According to r2SCAN shifted to the HSE06 gap, monoclinic TcNa2Cl2F4 (C2/m) has a RI at 589 nm (along b) of 1.58, a principal refractive index at 589 nm (axis inclined 23° to c) of 1.61 and a n(589 nm) at 65° from the a axis of 1.88.
According to r2SCAN+rVV10 shifted to the HSE06 gap, rhombohedral SrCs4Cl6 (R-3c) has an ordinary refractive index at 589 nm of 1.62 and a refractive index for 589 nm light polarised parallel to the c-axis of 1.63.
According to r2SCAN+rVV10 shifted to the HSE06 gap, monoclinic BiYRb2Te4 (P2/m) has a refractive index at 589 nm for light polarized nearly perpendicular to the ab plane of 2.97, a n(589 nm) at 5° from the a axis of 3.58 and a RI at 589 nm (along b) of 3.65.
According to r2SCAN+U shifted to the HSE06 gap, tetragonal VNbBa2O6 (I4/mmm) has an ordinary refractive index at 589 nm of 2.36 and a refractive index for 589 nm light polarised parallel to the c-axis of 2.35.
At the r2SCAN shifted to the HSE06 gap level, trigonal Nb2PaK3O9 (P-3m1) shows an ordinary refractive index at 589 nm of 2.21 and a refractive index for 589 nm light polarised parallel to the c-axis of 2.20.
At the r2SCAN+U shifted to the HSE06 gap level, orthorhombic CrIn2CaF6 (Pmmn) shows a n_a(589 nm) of 1.86, a RI at 589 nm (along b) of 1.83 and a refractive index for 589 nm light polarised parallel to the c-axis of 1.83.
At the r2SCAN+rVV10 shifted to the HSE06 gap level, K2NaGaSb2 (Ibam) shows a n_a(589 nm) of 3.41, a RI at 589 nm (along b) of 3.26 and a refractive index for 589 nm light polarised parallel to the c-axis of 3.78.
At the r2SCAN+rVV10 shifted to the HSE06 gap level, trigonal boric acid (H3BO3) (P32) shows an ordinary refractive index at 589 nm of 1.51 and a refractive index for 589 nm light polarised parallel to the c-axis of 1.39. When H3BO3 (P-1) is measured, the refractive index is 1.462 (at 589 nm, greatest principal value, triclinic) and the refractive index is 1.337 (at 589 nm, least principal value, triclinic).
According to r2SCAN+rVV10 shifted to the HSE06 gap, triclinic C10H13N3O6 (P1) has a principal refractive index at 589 nm (axis inclined 57° to c) of 1.56, a n(589 nm) at 27° from the a axis of 1.71 and a principal refractive index at 589 nm (axis inclined 35° to c) of 1.87.
At the r2SCAN+rVV10 shifted to the HSE06 gap level, orthorhombic NpCdCsTe3 (Cmcm) shows a n_a(589 nm) of 3.11, a RI at 589 nm (along b) of 2.58 and a refractive index for 589 nm light polarised parallel to the c-axis of 2.90.
At the r2SCAN+U+rVV10 shifted to the HSE06 gap level, TlMnSnBr5 (C2/c) shows a principal refractive index at 589 nm (axis inclined 35° to c) of 2.17, a n(589 nm) at 12° from the a axis of 2.18 and a RI at 589 nm (along b) of 2.20.
According to r2SCAN shifted to the HSE06 gap, rhombohedral In4MnMgS8 (R3m) has an ordinary refractive index at 589 nm of 2.62 and a refractive index for 589 nm light polarised parallel to the c-axis of 2.59.
According to r2SCAN shifted to the HSE06 gap, monoclinic Zn2Ag2TeO6 (C2/m) has a refractive index for 589 nm light polarised parallel to the c-axis of 2.02, a refractive index n at 589 nm for polarisation normal to (100) of 2.04 and a RI at 589 nm (along b) of 2.04.
At the r2SCAN shifted to the HSE06 gap level, Na2Cu(NO3)4 (P21/c) shows a n_a(589 nm) of 1.57, a refractive index for 589 nm light polarised parallel to the c-axis of 1.63 and a RI at 589 nm (along b) of 1.64.
At the r2SCAN shifted to the HSE06 gap level, rhombohedral DyLiSe2 (R-3m) shows an ordinary refractive index at 589 nm of 2.67 and a refractive index for 589 nm light polarised parallel to the c-axis of 2.52.
At the r2SCAN+rVV10 shifted to the HSE06 gap level, monoclinic ZrGa2Br6 (P21/c) shows a RI at 589 nm (along b) of 2.39, a refractive index along c* at a wavelength of 589 nm of 2.42 and a n_a(589 nm) of 2.51.
At the r2SCAN shifted to the HSE06 gap level, monoclinic disodium hydrogen phosphate (Na2HPO4) (P21) shows a principal refractive index at 589 nm (axis inclined 27° to c) of 1.50, a RI at 589 nm (along b) of 1.51 and a n(589 nm) at 53° from the a axis of 1.56. In experiments on Na2HPO4 (P21/m), the refractive index is 1.525 (at 589 nm, greatest principal value).
According to r2SCAN+U shifted to the HSE06 gap, monoclinic CrScF5 (P21/c) has a refractive index at 589 nm for light polarized nearly perpendicular to the ab plane of 1.47, a RI at 589 nm (along b) of 1.49 and a n(589 nm) at 8° from the a axis of 1.50.
According to r2SCAN shifted to the HSE06 gap, monoclinic Ac2N2Te (C2/c) has a principal refractive index at 589 nm (axis close to the bc-plane normal) of 3.00, a RI at 589 nm (along b) of 3.02 and a principal refractive index at 589 nm (axis inclined 7° to c) of 3.13.
According to r2SCAN+rVV10 shifted to the HSE06 gap, monoclinic C10H5BrCl2N2 (P21) has a RI at 589 nm (along b) of 1.79, a principal refractive index at 589 nm (axis inclined 20° to c) of 1.88 and a n(589 nm) at 37° from the a axis of 1.99.
At the r2SCAN shifted to the HSE06 gap level, Tl2PdF8 (C2/m) shows a principal refractive index at 589 nm (axis inclined 37° to c) of 1.86, a RI at 589 nm (along b) of 1.88 and a n(589 nm) at 22° from the a axis of 2.27.
At the r2SCAN+rVV10 shifted to the HSE06 gap level, monoclinic ZnTl2Br8 (C2/m) shows a RI at 589 nm (along b) of 2.14, a n(589 nm) at 32° from the a axis of 2.31 and a principal refractive index at 589 nm (axis inclined 32° to c) of 2.35.
At the r2SCAN+rVV10 shifted to the HSE06 gap level, triclinic Dy(IO3)3·2H2O (P-1) shows a refractive index at 589 nm in a direction 13° from the b axis of 1.94, a n(589 nm) at 41° from the a axis of 1.97 and a principal refractive index at 589 nm (axis inclined 9° to c) of 2.01.
According to r2SCAN shifted to the HSE06 gap, rhombohedral Mg5Li3GeSb3 (R3m) has an ordinary refractive index at 589 nm of 3.87 and a refractive index for 589 nm light polarised parallel to the c-axis of 3.63.
At the r2SCAN+rVV10 shifted to the HSE06 gap level, trigonal Au3RbS2 (P-3m1) shows an ordinary refractive index at 589 nm of 2.89 and a refractive index for 589 nm light polarised parallel to the c-axis of 2.49.
According to r2SCAN+rVV10 shifted to the HSE06 gap, orthorhombic HfK2SeS2 (Cmcm) has a n_a(589 nm) of 2.17, a RI at 589 nm (along b) of 2.27 and a refractive index for 589 nm light polarised parallel to the c-axis of 2.41.
According to r2SCAN+rVV10 shifted to the HSE06 gap, orthorhombic Tl3RbI4 (Cmmm) has a n_a(589 nm) of 2.32, a RI at 589 nm (along b) of 2.33 and a refractive index for 589 nm light polarised parallel to the c-axis of 2.33.
According to r2SCAN+rVV10 shifted to the HSE06 gap, orthorhombic Au2BaGeS4 (I222) has a n_a(589 nm) of 2.79, a RI at 589 nm (along b) of 2.75 and a refractive index for 589 nm light polarised parallel to the c-axis of 2.64.
According to r2SCAN+rVV10 shifted to the HSE06 gap, tetragonal Sn2Cs3Br5Cl2 (I4/mmm) has an ordinary refractive index at 589 nm of 2.62 and a refractive index for 589 nm light polarised parallel to the c-axis of 2.15.
At the r2SCAN shifted to the HSE06 gap level, La3CuSiS7 (P63) shows an ordinary refractive index at 589 nm of 2.69 and a refractive index for 589 nm light polarised parallel to the c-axis of 2.59.
According to r2SCAN+U shifted to the HSE06 gap, triclinic Fe3Mn3Te2O16 (P1) has a principal refractive index at 589 nm (axis inclined 6° to c) of 2.23, a n_a(589 nm) of 2.37 and a RI (λ = 589 nm, close to the ac-plane normal) of 2.40.
According to r2SCAN+rVV10 shifted to the HSE06 gap, Rb2ReOCl5 (I4mm) has an ordinary refractive index at 589 nm of 1.85 and a refractive index for 589 nm light polarised parallel to the c-axis of 1.92.